First-principles data

When BeOsLuSi₂ (space group I4̄m2) is calculated with PBE, the G is 53 GPa and the Young's modulus of elasticity is 141 GPa.
When BiBaNa₃O₅ (space group C2/m) is calculated with r²SCAN+rVV10, the bulk modulus B_0 is 65 GPa.
When calcium molybdate (CaMoO₄) (space group Cmcm) is calculated with r²SCAN, the magnetization M is 0.0 Bohr magnetons per atom.
We ran r²SCAN on InPd₂Ti₂ (space group P4₂/mnm) and found that its ΔH_f is -0.5 eV/atom.
When BiCdO2Cl (space group P21/m) is calculated with r²SCAN, the bulk modulus B_0 is 51 GPa.
When VRb₂F₅ (space group P4/mmm) is calculated with r²SCAN+U, the maximum local moment m_max is 1.52 μB, the volume magnetization μ_0M is 0.00 T and the energy of the lowest non-ferromagnetic order relative to the ferromagnetic state is -13 meV per magnetic atom.
When RbAgCdTe2 (space group I-4m2) is calculated with HSE06, the computed bandgap energy is 1.7 eV.
When GaMg₃N₃ (space group P2/m) is calculated with r²SCAN, the computed bandgap energy is 2.0 eV.
When MoCoB (space group Pnma) is calculated with the RPA on formation and cohesion (on PBEsol's orbitals), the E_coh (RPA) is 5.82 eV/atom.
We ran HSE06 on IrTe₂Br (space group Pmma) and found that its computed bandgap energy is 0.6 eV.
When VLa₂KS₅ (space group I4/mcm) is calculated with PBE, the maximum local moment m_max is 1.37 μB, the volume magnetization μ_0M is 0.00 T, the magnitude of the spin polarization at the Fermi level is 0.0 % and the energy of the lowest non-ferromagnetic order relative to the ferromagnetic state is -1 meV per magnetic atom.
We ran r²SCAN on V₄LiO₅ (space group I4/m) and found that its maximum local moment m_max is 1.91 μB, its volume magnetization μ_0M is 0.00 T, its magnitude of the spin polarization at the Fermi level is 0.0 % and its energy of the lowest non-ferromagnetic order relative to the ferromagnetic state is -305 meV per magnetic atom.